Compound, Space group, Theory, Remark, Formation energy per atom [eV per atom], experimental value
gadolinium arsenide, "Fm-3m, cubic", DFT (PBEsol), -, -1.56, formation enthalpy = -74.4 kcal/mol (NaCl structure)
ScIn2AlO6, P-6m2, DFT-LDA, -, -2.67, -
hexagonal GST-147, "P-3m1, trigonal", DFT-LDA, -, -0.12, "formation enthalpy = -135.32 kJ/mol (layered tetradymite-like, 298 K, silver-saturated, extrapolated from 455-505 K, EMF of galvanic cells)"
Sn3Si, P-4m2, r2SCAN meta-GGA, -, 0.11, -
Ca2BiTaO6, I4/m, DFT (PBEsol), -, -2.49, -
Ga2B3N4Sb, "R3m, rhombohedral", PET-MAD-S 1.6 (machine-learned potential), doubtful: it includes the strain energy of another functional's geometry, -0.47, -
LuMn3B4O12, "R32, rhombohedral", PBE+U, -, -2.65, -
Be5Hf, "P6/mmm, hexagonal", PET-OMAD-S (machine-learned potential), -, -0.23, -